{"compound": "bare Ta(110) surface", "system": "surface Ta atom (bonded to 10 Ta, and to N of the adsorbate; 0.3 Å above the adsorbate-free surface's top heavy atom; one of 4 alike) beside the adsorbed product of the step Hf(NMe2)4 → Hf(NMe2)3* + NMe2*, surface coverage 0.81 nm⁻²", "method": "r2SCAN ΔSCF on r2SCAN+rVV10 geometries", "remark": "its lab check passed, but had no case like this; the product may have lower forms", "core-level Ta 4f7/2 binding energy (from the Fermi level, calibrated to one measured line) [eV]": 22.16, "core-level Ta 4f7/2 binding-energy shift (relative to the substrate's own line) [eV]": 0.60, "initial-state part of the Ta 4f7/2 shift (relative to the substrate's own line) [eV]": 0.66, "final-state (screening) part of the Ta 4f7/2 shift (relative to the substrate's own line) [eV]": -0.06}
{"compound": "bare θ-TaN(0001), ending in Ta", "system": "surface Ta atom (bonded to 3 N, and to 2 O and C of the adsorbate; 0.1 Å above the adsorbate-free surface's top heavy atom) beside reacted HCOOH (split into CH2O (on Ta) and O (on Ta)), surface coverage 1.12 nm⁻²", "method": "PBEsol ΔSCF on r2SCAN+rVV10 geometries", "remark": "its lab check passed, but had no case like this; the surface is metastable, as it has a lower form; its calibration, in a metal, may not carry over; other products may be lower", "core-level Ta 4f7/2 binding energy (from the Fermi level, calibrated to one measured line) [eV]": 23.20}